Simulation summary

r2SCAN predicts that ZnCu₂Ni [P4/mmm, No. 123] (+2% (001) biaxial strain) has a DOS near EF (about ±0.2 eV) of 0.274 states/eV per atom, a mean Fermi speed of 6.731 10⁵ m/s, a strain energy of 5.069 meV/atom and a ⟨σ∥⟩ (tension positive) of 3.323 GPa. r2SCAN gives SiIn [I-4m2, No. 119] a DOS near EF (about ±0.2 eV) of 0.444 states/eV per atom and a mean Fermi speed of 10.70 10⁵ m/s.